Simulation summary

DFT (r2SCAN) run on Cu2PtZn [P4/mmm], (221)-oriented surface finished: surface energy = 1.69 J/m2
DFT (r2SCAN) run on B2 InLa, (110)-oriented surface (remark: on (110), next to In and La) finished: energy of H2's fragments side by side in r2SCAN = -0.93 eV
r²SCAN+rVV10 run on InSe2Ta [P-6m2] finished: density = 8.49 g/cm³, energy above competing phases = 16 meV/atom, cohesive energy = 4.83 eV/atom, states at Fermi level = 0.35 per eV per atom
r²SCAN+rVV10 run on BeHg2Te3 [Cmc2_1], N interstitial (remark: may include the filling of a band) finished: binding energy of one added N atom = -1.74 eV